Calculations on trigonal Sn2PtS3Se3 [P3m1, no. 156] with rVV10 yield a volume of 23.5 Å³ per atom. Calculations on tetragonal AgPdLu2 [P4/mmm, no. 123] (uniaxial [110] strain of +1%) with r2SCAN meta-GGA yield a volume of 21.1 Å³ per atom.